Cl-terminated Si0.5Ge0.5(100)-(2×1) surface with one Cl per dimer atom, etch step Cl2(g) → Cl (held as an anion, near the surface but with no covalent bond to it) + Cl (on its neighbour Si and a further Ge), with the surface's Si-Ge parted (the first reaction of Cl2 near the Si-Si back bond of (*Ge)(*Si)SiCl2; once the site has reacted with 1 Cl2), 1.22 nm² cell by transition-state theory on HSE06-D3(BJ)//r2SCAN+rVV10 with a ωB97M-V cluster correction (remark: r2SCAN+rVV10 missed its lab check on barriers; a higher saddle may lie on the way; another bond may react more easily; includes the strain of a crowded layer; one random arrangement of the alloy) => log10 r (r in s⁻¹ per free site) from the gas phase at 1 Torr, 25 °C -13.7, log10 r (r in s⁻¹ per free site) from the gas phase at 1 Torr, 250 °C -6.7, log10 r (r in s⁻¹ per free site) from the gas phase at 1 Torr, 600 °C -2.8, log10 of the rate constant (s⁻¹) from the adsorbed state at 25 °C -7.1, log10 of the rate constant (s⁻¹) from the adsorbed state at 250 °C 1.0